Crystal & Case & Functional & Remark & Thermochemical threshold energy at 0 K [eV] \\
\hline
electron ionization of gaseous LaCl$_3$(NH$_3$) with neutral loss of LaCl$_3$ to leave NH$_3$⁺ and 2 free electrons & - & r2SCAN-D4//ωB97X-D3(BJ) & not checked against measurements & 11.13 \\
gas-phase dissociative electron attachment e⁻ + Al(allyl) → Al⁻ + allyl & - & CCSD(T)//ωB97X-D3(BJ) & not checked against measurements & 2.22 \\
gas-phase dissociative electron attachment e⁻ + AlMe(SiH3) → AlMe + SiH3⁻ & - & CCSD(T)//ωB97X-D3(BJ) & not checked against measurements & 0.02 \\
electron-impact cracking of MoO$_2$S gas to MoO$_2$⁺ + S + 2e⁻ & - & r2SCAN-D4//ωB97X-D3(BJ) & not checked against measurements & 13.03 \\
gas-phase dissociative electron attachment e⁻ + AlMe2(OH) → AlMe2 + OH⁻ & - & CCSD(T)//ωB97X-D3(BJ) & not checked against measurements & 3.88 \\
the gas-phase dissociative electron attachment e⁻ + VCl → V + Cl⁻ & - & r2SCAN-D4//ωB97X-D3(BJ) & not checked against measurements; a ground state's spin is unsure & 1.37 \\
ionizing collision of an electron with a free WOCl molecule producing WCl + O⁺ + 2e & - & B2GP-PLYP-D3(BJ)//ωB97X-D3(BJ) & not checked against measurements & 21.42 \\
the gas-phase ion-pair formation e⁻ + CF3C≡CH → CF3CC⁺ (rearranged) + H⁻ + e⁻ & parent molecule: 3,3,3-trifluoropropyne & CCSD(T)//ωB97X-D3(BJ) & not checked against measurements & 15.17 \\
electron-impact cracking of MoOFCl gas to MoFCl⁺ + O + 2e⁻ & - & CCSD(T)//ωB97X-D3(BJ) & not checked against measurements; some of this molecule's thresholds have a large triples correction & 15.56 \\
gas-phase dissociative ionization e⁻ + RuCp(SiH3)(CO)2 → RuCp(CO)2⁺ + SiH3 + 2 e⁻ & - & PBE0-D3(BJ)//ωB97X-D3(BJ) & not checked against measurements & 9.99 \\
the gas-phase dissociative ionization e⁻ + SiMe(NCO) → Si(NCO) + CH3⁺ + 2 e⁻ & - & CCSD(T)//ωB97X-D3(BJ) & not checked against measurements & 12.93 \\
the gas-phase ion-pair formation e⁻ + HfCl2(OH)2 → HfCl(OH)2⁺ + Cl⁻ + e⁻ & - & ωB97M-V//ωB97X-D3(BJ) & not checked against measurements & 8.62 \\
gas-phase dissociative electron attachment e⁻ + GaH(OMe) → Ga(OMe) + H⁻ & - & PBE0-D3(BJ)//ωB97X-D3(BJ) & not checked against measurements & 0.46 \\
dissociative ionization of gaseous Al(OH$_2$) to Al + H$_2$O⁺ + 2 e⁻ by electron impact & - & CCSD(T)//ωB97X-D3(BJ) & not checked against measurements; a structure keeps a stray imaginary mode; the neutral has a lower form & 12.85 \\
ionizing collision of an electron with a free IrO$_2$F molecule producing IrOF + O⁺ + 2e & - & ωB97M-V//ωB97X-D3(BJ) & not checked against measurements & 17.83 \\
formation of the MoF$_3$Cl⁺/F⁻ ion pair in electron collisions with free MoF$_4$Cl molecules & - & ωB97M-V//ωB97X-D3(BJ) & not checked against measurements & 9.87 \\
the gas-phase dissociative ionization e⁻ + FeF(CO)4 → Fe(CO)4 + F⁺ + 2 e⁻ & - & B2GP-PLYP-D3(BJ)//ωB97X-D3(BJ) & not checked against measurements; a ground state's spin is unsure; spin-contaminated & 21.13 \\
dissociation of an isolated ScF$_3$ molecule into ScF$_2$ and F⁻ upon capture of a free electron & - & CCSD(T)//ωB97X-D3(BJ) & not checked against measurements & 3.58 \\
dissociation of an isolated WF$_4$ molecule into WF$_3$ and F⁻ upon capture of a free electron & - & ωB97M-V//ωB97X-D3(BJ) & not checked against measurements; a ground state's spin is unsure & 2.17 \\
ionizing collision of an electron with a free SO$_2$Br$_2$ molecule producing SOBr$_2$ + O⁺ + 2e & - & ωB97M-V//ωB97X-D3(BJ) & not checked against measurements & 17.72 \\
gas-phase ion-pair formation e⁻ + pyrimidine → C4H3N2⁺ (SMILES [c]1cncnc1) + H⁻ + e⁻ & - & PBE0-D3(BJ)//ωB97X-D3(BJ) & not checked against measurements & 13.11 \\
the gas-phase dissociative ionization e⁻ + Ru(OH)2 → Ru(OH)⁺ + OH + 2 e⁻ & - & PBE0-D3(BJ)//ωB97X-D3(BJ) & not checked against measurements & 11.56 \\
gas-phase dissociative ionization e⁻ + Zn(iPr) → Zn⁺ + iPr + 2 e⁻ & - & r2SCAN-D4//ωB97X-D3(BJ) & not checked against measurements & 9.76 \\
formation of the C$_2$F$_3$⁺/I⁻ ion pair in electron collisions with free C$_2$F$_3$I molecules & parent molecule: trifluoroiodoethylene & PBE0-D3(BJ)//ωB97X-D3(BJ) & not checked against measurements; a ground state's spin is unsure & 9.73 \\
the gas-phase dissociative ionization e⁻ + Al(iPr)Cl → Al(iPr)⁺ + Cl + 2 e⁻ & - & B2GP-PLYP-D3(BJ)//ωB97X-D3(BJ) & not checked against measurements & 10.82 \\
gas-phase dissociative ionization e⁻ + Sn(tBu) → Sn⁺ + tBu + 2 e⁻ & - & PBE0-D3(BJ)//ωB97X-D3(BJ) & not checked against measurements & 8.83 \\
electron-induced fragmentation of a free Cd(OH) molecule into a singly charged cadmium cation, neutral OH and 2 outgoing electrons & - & CCSD(T)//ωB97X-D3(BJ) & not checked against measurements & 10.27 \\
gas-phase dissociative ionization e⁻ + RhCp(C2H4)2 → RhCp(C2H4) + C2H4⁺ + 2 e⁻ & - & PBE0-D3(BJ)//ωB97X-D3(BJ) & not checked against measurements & 11.94 \\
gas-phase dissociative ionization e⁻ + 4-NCC6H4NH2 → C6H6N⁺ (SMILES Nc1cc[c]cc1) + CN + 2 e⁻ & parent molecule: 4-aminobenzonitrile & r2SCAN-D4//ωB97X-D3(BJ) & - & 13.25 \\
dissociation of an isolated TeCl$_3$ molecule into TeCl$_2$ and Cl⁻ upon capture of a free electron & - & PBE0-D3(BJ)//ωB97X-D3(BJ) & not checked against measurements & -1.76 \\
gas-phase electron-impact dissociative ionization e + RuBr(CO)$_3$ → RuBr(CO)$_2$⁺ + CO + 2e & - & r2SCAN-D4//ωB97X-D3(BJ) & not checked against measurements & 10.07 \\
the gas-phase dissociative ionization e⁻ + RuF2(CO) → RuF2 + CO⁺ + 2 e⁻ & - & B2GP-PLYP-D3(BJ)//ωB97X-D3(BJ) & not checked against measurements & 15.08 \\